DFT results

## wurtzite Ga0.75Sc0.25N with B on 16.7% of the cation sites, stress-free, one quasi-random Ga28Sc12B8N48 cell, single domain
r2SCAN results
remark: not checked against measurements
33 component of the piezoelectric stress tensor e: 1.42 C/m2
31 component of the piezoelectric stress tensor e: -0.54 C/m2
15 component of the piezoelectric stress tensor e: -0.18 C/m2
e31,f piezoelectric coefficient of a substrate-clamped film: -1.19 C/m2

## α-cristobalite SiO2(101) with 4.9 single silanols per nm², surface O atom (bonded to H and Si, and to Al of the adsorbate; 0.3 Å below the adsorbate-free surface's top heavy atom) beside intact adsorbed AlH3(NEtMe2), coverage 0.61 per nm²
r2SCAN+rVV10 results
r(O-H): 0.97 angstrom
r(O-Si): 1.65 angstrom
surface–adsorbate O–Al bond length: 2.25 angstrom

## bare IrO2(110), etch step HCl(g) → Cl (on 1 Ir) + H (on 1 O) (HCl splitting its H-Cl bond, starting over Ir and O), 1.20 nm² cell
RPBE//r2SCAN+rVV10 results
remark: not checked against measurements
E(product) − E(separated reactants): -2.05 eV

## Ba:HfO₂ in the antipolar Pbca phase, 3.12 cation% Ba, with compensating V_O on 1.56% of O sites, -3% biaxial strain relative to the polar phase's (111) plane, lowest-energy orientation for this phase, one Hf₃₁BaO₆₃ SQS cell
LDA results
remark: not checked against measurements
theoretical electronic band gap (counting any defect levels): 4.0 eV

## chd adsorbed on Si-terminated C49-TiSi2(021) (axes a < c < b), chd: 1,3-cyclohexadiene
RPBE//rev-vdW-DF2 results
remark: the same calculation in rev-vdW-DF2 missed its lab check
adsorption energy E_ads (negative = bound): 0.01 eV
formation energy relative to CH₄(g) and H₂(g): 7.27 eV

## indium zinc oxide (amorphous, 1 In per 2 Zn), In atom (neighbours O at 2.07, 2.11, 2.12, 2.16 and 2.16 Å; nearest metal Zn at 2.99 Å; 2.58 Å from the defect) at interstitial H (charge +1; as a hydroxyl; nearest metals Zn at 2.5 Å, Zn at 2.6 Å, In at 2.6 Å, In at 2.6 Å and Zn at 2.8 Å)
HSE06 ΔSCF on r2SCAN geometries results
remark: not checked against measurements; a learned potential made the glass; without the cell's charged background, about 0.2 eV higher per unit of positive charge
ΔBE(In 3d) relative to the In mean in the defect-free film: 0.07 eV

## AlMe2Cl adsorbed on aminated monoclinic HfO2(001), with 3.8 bridging NH2 and 3.8 bridging OH per nm², associative (non-dissociative) adsorption at 0.95 nm⁻²
HSE06-D3//r2SCAN+rVV10 results
remark: not checked against measurements; counts from the monomer, though the vapour can be largely dimers; the surface is metastable, as it has a lower form
adsorption energy (negative if bound): -2.25 eV

## Cl atom elimination from SnCl₃I upon gas-phase electron capture to leave the SnCl₂I⁻ anion
PBE0-D3(BJ)//ωB97X-D3(BJ) results
remark: not checked against measurements
0 K thermochemical threshold energy: -0.50 eV

## amorphous Al₂O₃ with 7.2 OH/nm², MoCl5 adsorbed on a full inhibitor layer of hexanethiol (bound by HexSH + OH* → C6H13S* + H2O; 4.5 per nm²), less one molecule per cell,, surface cell area 1.11 nm²
optB88-vdW//r2SCAN+rVV10 results
remark: not checked against measurements; includes a rearrangement of the surface; one patch of a glass that a learned potential made; the slab has a lower form
ΔE_ads for the molecularly adsorbed state (negative = stable): -1.05 eV

## reaction GeH₂(CF₃)(g) + e⁻ → GeH(CF₃)⁺(g) + H⁻(g) + e⁻
PBE0-D3(BJ)//ωB97X-D3(BJ) results
remark: not checked against measurements
0 K thermochemical threshold energy: 11.02 eV

## (0001) surface of 4H-SiC with every top-layer Si atom terminated by a single OH, O atom (bonded to O and Si of the surface) of reacted atomic O (turned into HO2 (with OH from the slab, on Si)), coverage = 1.02/nm2
HSE06 ΔSCF on r2SCAN+rVV10 geometries results
remark: not checked against measurements; an idealized termination; other products may be lower; less sure, as electrons probably drifted into a level that the hole pulls down
O 1s binding energy shift relative to O bonded to 2 H in gas-phase H₂O: -2.26 eV

## Ni at the (10-11)[1-210] symmetric tilt grain boundary in hcp Ru, 1.52 solute atoms per nm²
r2SCAN results
remark: this method missed its lab check
segregation energy at the most stable site, relative to the most stable site in bulk Ru (negative = bound): -0.48 eV